r²SCAN run on ordered YSe0.75S0.25 (Pm-3m, No. 221), point defect S_Se (q = 0), calculated in a cell of 32 atoms finished: density of states within about 0.4 eV of the Fermi level = 0.484 states/eV per atom
HSE06+D3(BJ) run on TaZrS4 (P2/m) finished: density of states within about 0.4 eV of the Fermi level = 0.303 states/eV per atom
HSE run on NbMo7 (R-3m, No. 166), point defect B_i (q = 0), calculated in a cell of 32 atoms finished: density of states within about 0.4 eV of the Fermi level = 0.434 states/eV per atom
HSEsol run on Mg2YSi2 (P4/mmm, No. 123) finished: density of states within about 0.4 eV of the Fermi level = 0.265 states/eV per atom
GGA-PBEsol run on Ba4PtPd2 (I-42d), neutral Pd-on-Pt antisite, 28-atom cell finished: density of states within about 0.4 eV of the Fermi level = 0.533 states/eV per atom
GGA-PBEsol run on Ti3Nb13 (Amm2, No. 38), point defect Sc_Nb (site 3 of 7), 1-in-26 replacement finished: density of states within about 0.4 eV of the Fermi level = 1.459 states/eV per atom
AM05 run on CaLaPt2Ni6B2 (P6/mmm, No. 191) (remark: doubtful: the average over energy may be far from the value at the Fermi level itself, and can even change the other way) finished: density of states within about 0.4 eV of the Fermi level = 0.442 states/eV per atom
WC run on Zr7P4 (P-1), Se substituting for P (site 4 of 4), 1 in 16 finished: density of states within about 0.4 eV of the Fermi level = 0.678 states/eV per atom